Task: estimate the hybrid DFT (HSE06) result for Ti₄SiC₂Sb in P6̄m2.
Answer: N(E) within ~0.2 eV of E_F 0.405 states/eV per atom

Q: What does HSEsol give for the (010) face of GaCu₂Ca₂ in C2/c (5.6 Å film)?
A: The N(E) within ~0.2 eV of E_F is 0.536 states/eV per atom.

Task: estimate the DFT-PBEsol result for the (110) surface of CoNiGeSi in Pmm2 (6.7 Å film).
Answer: N(E) within ~0.2 eV of E_F 0.688 states/eV per atom, electron spin polarization in an energy window around E_F -3.30 % and maximum site-projected spin moment 0.166 Bohr magnetons

Q: What does HISS give for the (101) surface of Ti2Ag in I4/mmm (11.3 Å film)?
A: The N(E) within ~0.2 eV of E_F is 0.432 states/eV per atom.

Task: estimate the optB88-vdW result for CaZnSn in F-43m.
Answer: N(E) within ~0.2 eV of E_F 0.133 states/eV per atom

Task: estimate the DFT (LDA) result for the (0001) face of CuAg₈ in R3̄ (6.9 Å film) (remark: doubtful).
Answer: N(E) within ~0.2 eV of E_F 0.266 states/eV per atom

Task: estimate the SG4 result for the (112̄0) face of Ga₂Cu₂MgSr in P3̄m1 (8.5 Å film).
Answer: N(E) within ~0.2 eV of E_F 0.409 states/eV per atom

Q: What does hybrid DFT (HSE06) give for the (101̄1) face of Sn₄Pd₂Ir in R3̄m (10.8 Å film)?
A: The N(E) within ~0.2 eV of E_F is 0.411 states/eV per atom.

Q: What does hybrid DFT (HSE06) give for the (110) face of In₄MgSr₅ in P4/mmm (5.7 Å film)?
A: The N(E) within ~0.2 eV of E_F is 0.646 states/eV per atom.

Q: What does r²SCAN+SOC give for the (100) face of RuB (ruthenium monoboride) in Immm (8.7 Å film)?
A: The N(E) within ~0.2 eV of E_F is 0.412 states/eV per atom.

Task: estimate the DFT-PBEsol result for the (010) face of Sn₂AuLa₅ in Pbam (12.8 Å film).
Answer: N(E) within ~0.2 eV of E_F 0.888 states/eV per atom

Task: estimate the r²SCAN+rVV10 result for the (101) surface of Ba4CaZn in P4/mmm (8.0 Å film).
Answer: N(E) within ~0.2 eV of E_F 1.843 states/eV per atom

Q: What does DFT (r2SCAN) give for the (11-20) surface of Co3Zn in R-3m (7.5 Å film)?
A: The N(E) within ~0.2 eV of E_F is 0.647 states/eV per atom, the electron spin polarization in an energy window around E_F is -49.72 % and the maximum site-projected spin moment is 2.053 Bohr magnetons.

Q: What does DFT (r2SCAN) give for the (101) face of In₄AuRh in P4/mmm (11.1 Å film)?
A: The N(E) within ~0.2 eV of E_F is 0.495 states/eV per atom.

Q: What does DFT-PBEsol give for CoRhP in P4/nmm?
A: The N(E) within ~0.2 eV of E_F is 0.776 states/eV per atom, the Voigt–Reuss–Hill shear modulus is 93.68 GPa, the VRH-averaged elastic modulus E is 251.0 GPa, the elastic modulus C11 is 350.7 GPa, the elastic modulus C12 is 189.4 GPa and the elastic modulus C13 is 200.9 GPa.

Q: What does hybrid DFT (HSE06) give for the (110) face of RuY₂Ca in P4/mmm (7.2 Å film)?
A: The N(E) within ~0.2 eV of E_F is 0.856 states/eV per atom.

Task: estimate the DFT (LDA) result for the (101̄0) face of BiCs₂F₆ in P3̄m1 (11.2 Å film) (remark: doubtful: the average over energy may be far from the value at the Fermi level itself, and can even change the other way).
Answer: N(E) within ~0.2 eV of E_F 0.556 states/eV per atom

Q: What does DFT-PBEsol give for the (110) face of Zr₄CN₃ in P4/mmm (9.2 Å film)?
A: The N(E) within ~0.2 eV of E_F is 0.314 states/eV per atom.

Task: estimate the rev-vdW-DF2 result for the (112̄0) face of ZnAg₂La in R3̄m (6.9 Å film).
Answer: N(E) within ~0.2 eV of E_F 0.793 states/eV per atom

Task: estimate the MS-PBEl result for the (112̄0) face of TaZr₂C₂N in P3m1 (6.5 Å film).
Answer: N(E) within ~0.2 eV of E_F 0.407 states/eV per atom

Q: What does hybrid DFT (HSE06) give for a (100) film of SrPd4Si4 (about 8 Å thick (on the ordered crystal's own axes))?
A: The N(E) within ~0.2 eV of E_F is 0.176 states/eV per atom.

Q: What does TM give for a sheet of MoVSe4 in Pm (2 layers)?
A: The N(E) within ~0.2 eV of E_F is 0.629 states/eV per atom.

Q: What does DFT-PBEsol give for the (11-20) surface of PdAuNiSn2 in P3m1 (8.7 Å film) (remark: doubtful)?
A: The N(E) within ~0.2 eV of E_F is 0.521 states/eV per atom.

Q: What does v2-sregTM give for the (001) face of IrMg₂Ca in Cmcm (12.0 Å film)?
A: The N(E) within ~0.2 eV of E_F is 0.370 states/eV per atom.